Simulation summary

CdHg2Te3 (Cc), (010) facet, 13.8 Å thick film by DFT-PBEsol -> calculated band gap 0.51 eV